Calculated properties

optB88-vdW predicts that PdPtSn₂S₆ in Cm has an electron effective mass m* of 0.44 m0.

DFT-PBEsol predicts that ordered BeSiP₁.₅Sb₀.₅ in C2 has an electron effective mass m* of 0.27 m0.